{"compound": "tetragonal MgHfO3 (magnesium hafnate)", "space_group": "P4mm", "method": "DFT (r2SCAN)", "density [g/cm³]": 6.078, "mean distance to the nearest neighbour [Å]": 2.008, "lattice constant a [Å]": 3.954, "mean distance from the Hf site to its 5 nearest neighbours [Å]": 2.020}
{"compound": "GaBCO", "system": "2D sheet, on the lattice of AlBCO", "method": "DFT (PBEsol)", "lowest optical phonon at the zone centre (negative if imaginary) [cm⁻¹]": 118.3}
{"compound": "γ-GaSe", "space_group": "R3m", "system": "+2.4% biaxial strain in the (0001) plane, other dimensions held", "method": "DFT (LDA)", "lowest optical phonon at the zone centre (negative if imaginary) [cm⁻¹]": 57.28}
{"compound": "AlIn4GaTe3Se3", "system": "2D sheet, -1.5% biaxial strain in its plane", "method": "DFT (r2SCAN)", "remark": "doubtful", "electron affinity [eV]": 3.6}
{"compound": "tetragonal Rb2HI", "space_group": "P4/mmm", "system": "at 1 GPa", "method": "DFT (PBEsol)", "volume [Å³ per atom]": 31}
{"compound": "triclinic Cu4VO4", "space_group": "P-1", "method": "PBE+U", "calculated gap between filled and empty bands at the mesh's k-points, which can be wider than the band gap (0 if under 0.1 eV) [eV]": 0.77}
{"compound": "B2NP", "space_group": "P-6m2", "system": "at 6 GPa", "method": "PBE+D3(BJ)", "change in volume [%]": -11.81}
{"compound": "cubic CdO (cadmium(II) oxide)", "space_group": "Fm-3m", "method": "PBE+D3(BJ)", "transverse speed of sound in a polycrystal [km/s]": 2.431, "elastic Debye temperature [K]": 343.1, "lab value": "Debye temperature 255 K (NaCl structure, diffraction, neutral-atom scattering factors, X-ray Debye-Waller factors)"}